| Crystal | Symmetry | System | Method | Remark | Result |
|---|---|---|---|---|---|
| LiCO2 | P2_1/c | B-for-C substitution, 1 in 8 | TASK | - | net spin moment of the cell 0.999 μB; largest spin moment on one atom 0.217 μB |
| kaolinite (H4Al2Si2O9) | - | nanosheet, 1 layer | r2SCAN+D3(BJ) | doubtful | electron affinity 3.5 eV |